Computed values

Li4NCl (R-3m), -0.5% biaxial strain in the (0001) plane by rev-vdW-DF2 => computed band gap 1.8 eV
Pd₂SnTi (I4/mmm) by HISS => computed band gap 0.0 eV
AlIn₃P₂Sb₂ (Pmm2) by DFT-HSE06 => computed band gap 0.8 eV
Cd2Hg3S3Se2 (Imm2), +2.4% biaxial strain in the (001) plane, other dimensions held by DFT-HSE06 => computed band gap 0.6 eV